DFT results

Tl2InI3 [Cmmm], at 1.5 GPa / MACE-MPA-0 (machine-learned potential) / cell volume per atom: 36.5 Å³ per atom
Pb₄SnSe₅ [R3̄m, #166], -0.5% biaxial strain in the (0001) plane / GFN1-xTB (tight binding) / cell volume per atom: 25.1 Å³ per atom
BaSr₂Hf₃O₉ [P3̄m1, #164] / DFT-PBE / cell volume per atom: 14.3 Å³ per atom
InGa₄AlP₆ [R3, #146], -1% biaxial strain in the (0001) plane / r²SCAN+D3(BJ) / cell volume per atom: 20.5 Å³ per atom